Q: What does HSE06 ΔSCF on r²SCAN+rVV10 geometries give for a C atom (in a molecule with no bond to the surface; bonded to N and 2 C; C-N 1.35 Å, C-C 1.39 to 1.41 Å) of intact adsorbed benzotriazole on β-Si3N4 (0001) facet functionalized with NH2 at 6.0/nm² and NH at 6.0/nm² (coverage 0.67 per nm²) (remark: its lab check passed, but had no case like this)?
A: The core-level C 1s binding energy (from the vacuum level of the adsorbate-free surface, calibrated to one measured line) is 290.11 eV.

Task: estimate the HSE06 on r²SCAN geometries result for an O atom (bonded to 3 Ga at 1.86 to 2.10 Å) in a-In–Ga–Zn–O with cation ratio In:Ga:Zn = 2:3:1 (defect-free, quenched sample 4) (remark: such values missed their lab check; a learned potential made the glass; the sign means little, as η is near 1).
Answer: quadrupole coupling C_Q of ¹⁷O 4.12 MHz

Task: estimate the r²SCAN on HSE06 geometries result for Zr_Al in w-AlN (charge 0, spin 1/2, about Cs symmetry, nucleus: N with 3 Al at 1.87 Å and 1 Zr at 2.22 Å, 2.22 Å from the atom with the most spin).
Answer: quadrupole coupling eQVzz/h of ¹⁴N 0.45 MHz and net spin on the atom (in its Voronoi cell) 0.053 electrons

Task: estimate the r2SCAN result for an O atom (bonded to 2 Ga and 1 Zn; 2.60 Å from the defect) at an O vacancy holding two H (charge 0; as two H on metals; the missing O was bonded to 2 Ga and 1 Zn; nearest metals Ga at 1.7 Å, Zn at 1.8 Å, Ga at 2.1 Å, Ga at 3.0 Å and Ga at 3.3 Å) in amorphous Ga-Zn oxide (Ga:Zn = 2:1) (remark: such values missed their lab check; a learned potential made the glass).
Answer: quadrupole coupling C_Q of ¹⁷O 5.00 MHz and field-gradient asymmetry η 0.84

Q: What does rev-vdW-DF2 give for bond scission in SiHI2* yielding SiHI* + I* on Si-terminated HfSi(210) (axes chosen so that b < c < a) (remark: this method missed its lab check; an adsorbate has partly split)?
A: The activation barrier from the adsorbed reactant is 0.11 eV.

Q: What does rev-vdW-DF2 + harmonic transition-state theory give for subsurface P migration toward the (111) surface of Rh (1.8 P atoms/nm², from its most stable site 2.15 to 4.3 Å deep to that on the surface) (remark: not checked against measurements; the saddle leads to a state with a displaced host atom)?
A: The log10 of the rate constant in s⁻¹ (200 °C) is 4.8, the log10 of the rate constant in s⁻¹ (300 °C) is 6.3 and the log10 of the rate constant in s⁻¹ (400 °C) is 7.3.

Q: What does r²SCAN on HSE06 geometries give for a C_Al-Ga_Al pair in alpha-Al2O3 (R-3c) (charge +3, spin 1, about C1 symmetry, nucleus: O with 3 Al at 1.88 to 2.02 Å, with the most spin)?
A: The quadrupole coupling eQVzz/h of ¹⁷O is -10.3 MHz and the net spin on the atom (in its Voronoi cell) is 0.684 electrons.

Q: What does PBEsol give for one Ni adatom at the triangular-microfaceted B step of the Ru(0001) surface?
A: The distance to the nearest Ru atom (at the step's foot) is 2.38 Å, the Bader charge (at the step's foot) is -0.01 e and the magnitude of its Hirshfeld spin moment (at the step's foot) is 0.00 μB.

Q: What does rev-vdW-DF2 give for the reaction SiBrN(CH3)2* → SiN(CH3)2* + Br* on Si-terminated Mo5Si3(110) (remark: this method missed its lab check)?
A: The activation barrier from the adsorbed reactant is 0.36 eV.

Q: What does binary-encounter-Bethe (BEB) theory on G0W0 levels//ωB97X-D3(BJ) give for gaseous Ir(CO)(PH3) (name: carbonyl(phosphine)iridium) (remark: not checked against measurements)?
A: The total electron-impact ionization cross section at 8 eV is 0.0899 Å², the total electron-impact ionization cross section at 10 eV is 1.21 Å², the total electron-impact ionization cross section at 12 eV is 2.58 Å², the total electron-impact ionization cross section at 15 eV is 4.59 Å², the total electron-impact ionization cross section at 20 eV is 8.13 Å² and the total electron-impact ionization cross section at 30 eV is 12.7 Å².

Task: estimate the transition-state theory with Eckart tunneling on ωB97M-V//ωB97X-D3(BJ) result for the gas-phase ligand exchange SiCl(CH3)3 + SiCl(CH3)3 → SiCl2(CH3)2 + Si(CH3)4 (remark: not checked against measurements; one step's saddle wasn't found in DFT).
Answer: log10 of the reaction probability per collision (100 °C, high-pressure limit) -37.3, log10 of the reaction probability per collision (200 °C, high-pressure limit) -30.6, log10 of the reaction probability per collision (300 °C, high-pressure limit) -26.3 and log10 of the reaction probability per collision (400 °C, high-pressure limit) -23.2

Q: What does r2SCAN give for Co at the coincidence interface of Mo(110) with N-terminated TiN(111) (one solute atom per 0.98 nm², matched at 14:13 surface cells, rotated by 0.8°, TiN strained by 0.2% and -2.7%) (remark: not checked against measurements; an idealized interface, with no sites tried inside the TiN)?
A: The segregation energy from a substitutional site in bulk Mo (negative if bound) (most stable site) is -0.29 eV.

Task: estimate the HSE06 ΔSCF on r²SCAN+rVV10 geometries result for an O atom (in C2H6GaO3; bonded to C and O) of the adsorbed product of the step O-GaMe2* + O3 → O-GaMe(OOOMe)* (earlier: GaMe3 binds at O-H and loses Me as CH4) on low-cristobalite SiO2 (101) facet terminated by single silanols at 4.9/nm² (coverage 0.61 per nm²) (remark: its lab check passed, but had no case like this; the product may have lower forms).
Answer: core-level O 1s binding energy (from the vacuum level of the adsorbate-free surface, calibrated to one measured line) 539.07 eV and core-level O 1s binding-energy shift (relative to the substrate's own line) 1.12 eV

Q: What does HSE06 on r²SCAN geometries give for an O atom (bonded to 1 In and 4 Zn; 3.63 Å from the defect) at interstitial H (charge -1; as H on metal; nearest metals Zn at 1.6 Å, Zn at 1.9 Å, In at 2.2 Å, Zn at 3.0 Å and Zn at 3.1 Å) in a-In-Zn-O (cation ratio In:Zn = 1:3) (remark: such values missed their lab check; a learned potential made the glass; usually not the lowest form at this charge)?
A: The quadrupole coupling C_Q of ¹⁷O is 2.21 MHz.

Q: What does r2SCAN give for a Ga atom (bonded to 5 O; to 4 O without the defect; 1.47 Å from the defect) at an O vacancy (charge +2; the missing O was bonded to 3 Ga; nearest metals Ga at 1.5 Å, Ga at 2.0 Å, Ga at 2.8 Å, Ga at 3.0 Å and Ga at 3.4 Å) in a-Ga-Zn-O (cation ratio Ga:Zn = 5:1) (remark: not checked against measurements; a learned potential made the glass; without the cell's charged background, about 0.2 eV higher per unit of positive charge; with the core hole its sign may differ)?
A: The initial-state Ga 1s binding-energy shift (relative to its element's mean in the defect-free film) is -0.28 eV and the initial-state Ga 1s binding-energy shift (relative to the same atom without the defect) is -0.39 eV.

Q: What does r²SCAN on HSE06 geometries give for an Y_La-O_i pair in hexagonal La2O3 (P-3m1) (charge -1, spin 1/2, about Cs symmetry, nucleus: Y with 7 O at 2.17 to 3.03 Å, part of the defect, 2.17 Å from the atom with the most spin) (remark: this charge is never the stable one)?
A: The net spin on the atom (in its Voronoi cell) is 0.000 electrons.

Q: What does optB88-vdW//rev-vdW-DF2 give for the reaction Ni(acac)2(g) + SiCl4(g) + 5 H2(g) → NiSi(s) + 2 CH2CHCHCCH2(g) + 4 HCl(g) + 4 H2O(g) (acac: acetylacetonate) (remark: this method missed its lab check, putting depositions too far uphill)?
A: The electronic reaction energy is 5.63 eV, the reaction free energy with each gas at 1 bar (200 °C) is 2.89 eV, the reaction free energy with each gas at 1 bar (300 °C) is 2.28 eV and the reaction free energy with each gas at 1 bar (400 °C) is 1.68 eV.

Task: estimate the PBEsol result for tetragonal (P42/nmc) ZrO2 with Nd on 6.25% of the cation sites and compensating vacancies on 1.56% of the O sites (clamped to the polar phase's (111) plane at -2% biaxial strain, in its own lowest orientation, one quasi-random Zr30Nd2O63 cell) (remark: not checked against measurements; the tetragonal cell is distorted, and is tetragonal only on average).
Answer: mean optical permittivity 5.51

Task: estimate the LAK with a full core hole on r²SCAN geometries result for the O atom (of those within 4 Å) whose 1s level changes most at an O vacancy (charge +2) in amorphous InGaZnO4 (remark: such values missed their lab check; a learned potential made the glass; some sites include a lasting rearrangement of the glass).
Answer: centroid of the O K-edge absorption (over 528 to 548 eV, with 1 eV broadening, calibrated to ZnO's measured peak, mean over the 5 sites where it's bonded to 2 In and 1 Ga) 538.27 eV and centroid of the O K-edge absorption (over 528 to 548 eV, with 1 eV broadening, calibrated to ZnO's measured peak, mean over the 3 sites where it's bonded to 3 In) 538.18 eV

Task: estimate the ωB97M-V//ωB97X-D3(BJ) result for MoO2Br2 + Si2Cl6 → MoO2(SiCl3)Br + SiBrCl3 (silylation, gas phase) (remark: not checked against measurements).
Answer: activation enthalpy at 298 K (from separated reactants, singlet path) 227.7 kJ/mol

Task: estimate the LAK on r²SCAN geometries result for an O atom (bonded to 2 In and 2 Ga; 3.27 Å from the defect) at an O vacancy with one H 3.5 Å away (charge -1; as H on metal; the missing O was bonded to 1 Ga and 3 Zn; the metals nearest to the vacant site are Zn at 1.5 Å, Ga at 1.7 Å, Zn at 2.0 Å, In at 3.3 Å and Ga at 3.5 Å) in amorphous In-Ga-Zn oxide (In:Ga:Zn = 3:2:1) (remark: such values missed their lab check; a learned potential made the glass; metals trap two of the electrons, and in HSE06 such forms are almost never as stable as charge +1).
Answer: quadrupole coupling C_Q of ¹⁷O -1.70 MHz

Task: estimate the r²SCAN+rVV10 result for polar orthorhombic (Pca21) ZrO2 with Ba on 3.12% of the cation sites and Mo on 3.12% of the cation sites (stress-free, one quasi-random Zr30BaMoO64 cell).
Answer: mean Born effective charge of Ba 2.94 e, mean Born effective charge of Zr 5.40 e, mean Born effective charge of Mo 6.41 e and mean Born effective charge of O -2.68 e

Q: What does ωB97M-V/SMD//B3LYP-D4 give for the oxidation of the Ge–H bond in the SiGe cluster model GeH(SiH3)F–H by H2O2 in aqueous solution (3 further explicit waters, etchant at 1 mol/L, an alternative to the lowest path found, one-step oxidation) (remark: this method missed its lab check; probably too high, as this functional overestimates saddles with a long O-O bond; ωB97M-V's barriers for Ge and SiGe are far above those from measured etch rates)?
A: The Gibbs energy barrier at 25 °C (largest rise from the reactants or any minimum reached first) is 146.4 kJ/mol.

Q: What does HSE06 give for a B_Ge-V_Ge pair in zinc-blende Si0.5Ge0.5 (an ordered alloy, net spin 1 μB at charge 0 and 0 μB at charge -1) (remark: the same atoms are lower as another defect; the spin is unsure; a lower electronic state was found; other motions may carry the capture; from an extrapolated curve; such barriers missed their lab check, and real ones can be far lower)?
A: The Marcus capture barrier (electron capture at charge 0) is 0.11 eV.

Q: What does HISS give for a near-interface Ge dangling bond with two Si and one Ge back-bonds at SiO2 on strain-relaxed Si0.75Ge0.25(001) (0.9 Å into the Si0.75Ge0.25 from interface 1, total charge 0, reaction: Ge• + H2O → Ge-OH + H) (remark: one path at one site in one model; the released atom ends up bonded, not free; an end point may not be fully relaxed; not checked against measurements)?
A: The forward barrier is 0.97 eV, the reverse barrier is 0.84 eV and the reaction energy (final less initial state) is 0.13 eV.

Task: estimate the r2SCAN result for Cl trapped at a vacancy of W in WN (Pm-3m) (Cl next to 3 W and 7 N, host N displaced off the lattice sites) (remark: rough, from a coarse k-mesh).
Answer: relaxation volume 7.7 Å³

Q: What does r²SCAN+rVV10 give for a regular Al-O bond near the interface of Al2O3 on Ge(001) (0.9 Å into the amorphous Al2O3 from interface 1, the upper (001) face of Ge against Al2O3, total charge 0, reaction: Al-O + H2O → Al-OH + H-O) (remark: one path at one site in one model; an end point may not be fully relaxed; the end is hardly a minimum; the path dips below its start; not checked against measurements)?
A: The reaction energy (final less initial state) is 0.55 eV.

Q: What does harmonic transition-state theory on rev-vdW-DF2 give for the reaction TiCpCl3* → TiCpCl2* + Cl* on Si-terminated C54-TiSi2(111) precovered with 3.7 N(CH3)2 per nm² (1.36 nm² cell) (remark: this method missed its lab check on clean surfaces' barriers; the layer rearranges into a higher form than its reference, and a lower one may exist; may be too fast, as any rise to the separated fragments isn't counted)?
A: The log10 of the forward rate constant in s⁻¹ (200 °C) is -0.6, the log10 of the forward rate constant in s⁻¹ (300 °C) is 1.7, the log10 of the forward rate constant in s⁻¹ (400 °C) is 3.4 and the log10 of the reaction probability per collision from the gas (300 °C, if the layer doesn't block it) is -9.8.

Q: What does DLPNO-CCSD(T)/CBS//B3LYP-D4 plus ωB97M-V/SMD solvation give for the aqueous cleavage of the Si-Si bond of SiF3-SiH2SiH3 (a cluster model of silicon) by F⁻ (3 further explicit waters, etchant at 1 mol/L, associative path) (remark: this method missed its lab check)?
A: The Gibbs energy of the product complex relative to the separated reactants (25 °C) is -126.6 kJ/mol.

Q: What does r2SCAN give for a Ga atom (bonded to 4 O; 3.67 Å from the defect) at interstitial H (charge -1; as H on metal; nearest metals Ga at 1.5 Å, In at 2.7 Å, Ga at 2.8 Å, Ga at 3.5 Å and Ga at 3.6 Å) in a-In-Ga-O (cation ratio In:Ga = 1:2) (remark: not checked against measurements; a learned potential made the glass; usually not the lowest form at this charge; includes a lasting rearrangement of the glass; without the cell's charged background, about 0.2 eV higher per unit of positive charge; with the core hole its sign may differ)?
A: The initial-state Ga 1s binding-energy shift (relative to its element's mean in the defect-free film) is 0.70 eV and the initial-state Ga 1s binding-energy shift (relative to the same atom without the defect) is 0.27 eV.

Task: estimate the LC-ωPBE-D3(BJ)/SMD//B3LYP-D4 result for H2PO4⁻-induced splitting of Hf(OH)3-OHf(OH)3 (HfO2 model cluster) at its Hf–O bond under aqueous conditions (3 further explicit waters, etchant at 1 mol/L, a path on which the metal first binds the new group) (remark: this method missed its lab check; the change with temperature is unreliable; the metal has fewer neighbors than in many solids, so may react far more easily than its film; the metal may hold too few waters; ωB97M-V's barriers on metals are below measured ones; forms with a further bridge, which can be much lower, were left out).
Answer: log10 of the Eyring rate per bond in s⁻¹ (80 °C, 1 mol/L of etchant) 6.6 and log10 of the Eyring rate per bond in s⁻¹ (160 °C, 1 mol/L of etchant) 7.9

Task: estimate the HSE06 result for Ga_Si point defect close to the interface of amorphous SiO2 on amorphous InGaZnO4 (1.0 Å into the amorphous SiO2 from interface 2, at a site bonded to 4 O) (remark: one site in one model).
Answer: net spin moment (charge state +1) 0.00 μB, length of the Ga atom's shortest bond, to O (charge state +1) 1.799 Å and intrinsic atomic orbital (IAO) charge of the Ga atom (charge state +1) 1.22 e